DFT results

formula	case	theory	remark	centre-of-mass height above the mid-plane of the sheet [Å]	lateral center-of-mass offset from the defect center [Å]	acute angle of the molecular axis to the layer normal [°]	net Bader charge on the molecule [e]	minimum distance between H of the molecule and S of the sheet [Å]	molecular H-H bond length [Å]
single H2 molecule on freestanding single-layer 1H-MoS2 with a one-ring pore removing three Mo and three S columns	physisorbed	r2SCAN+rVV10	the molecule can also react with the sheet	3.15	0.02	14	-0.01	3.60	0.743